Calculated properties

compound; space group; case; theory; result
Sr4CaO5; I4/m; (110) surface, 16.9 Å film; vdW-DF; ionization energy 3.00 eV
TiAs (001); P213, cubic; t_film = 12.5 Å; DFT-PBEsol; work function 4.24 eV